Calculated properties

With r2SCAN, we obtain for Y3Au2Ga (space group P4/mmm) a formation enthalpy of -0.85 eV/atom.